| Compound | Space group | System | Theory | Remark | ⁴⁵Sc hyperfine tensor eigenvalue closest to zero [MHz] | ⁴⁵Sc A-tensor principal component of intermediate magnitude [MHz] | Eigenvalue of the hyperfine matrix A(⁴⁵Sc) with the largest absolute value [MHz] | Core-polarization contribution to the ⁴⁵Sc isotropic hyperfine coupling constant [MHz] |
|---|---|---|---|---|---|---|---|---|
| wurtzite aluminum nitride | P6_3mc | scandium–vacancy complex (Sc_Al–Va_Al), charge -2, spin 1/2, about C1 symmetry, nucleus: Sc with 5 N at 1.93 to 2.72 Å, part of the defect, 4.36 Å from the atom with the most spin | hybrid DFT (HSE06) | transition-metal guests' couplings missed their lab check | 0.07 | -0.40 | -0.93 | -0.04 |
| monoclinic zirconia | - | scandium–hydrogen complex (Sc_Zr–H_i), charge -1, spin 1/2, about C1 symmetry, nucleus: Sc with 7 O at 2.09 to 2.23 Å and 1 H at 2.27 Å, part of the defect, 4.18 Å from the atom with the most spin | hybrid DFT (HSE06) | transition-metal guests' couplings missed their lab check; this charge is never the stable one | 0.57 | 0.98 | 2.10 | -0.97 |